Task: estimate the HSE06 on r²SCAN geometries result for Zn2SnO4 (P4122) with Sb on 25% of the Sn sites (3.1×10²¹ cm⁻³) (periodic array of neutral dopants, at the undoped r2SCAN lattice, no spin-orbit coupling) (remark: this method missed its lab check).
Answer: calculated doped-minus-undoped band gap difference using the host-like band edges -0.485 eV

Task: estimate the LAK on r²SCAN geometries result for InAlP₂ (space group P-4m2) in which Cd replaces 3.12% of the Al atoms (3.4×10²⁰ cm⁻³) (periodically doped ordered alloy, neutral impurities, r2SCAN cell parameters from before doping, excluding SOC) (remark: the same calculation in HSE06 missed its lab check).
Answer: calculated doped-minus-undoped band gap difference using the host-like band edges -0.037 eV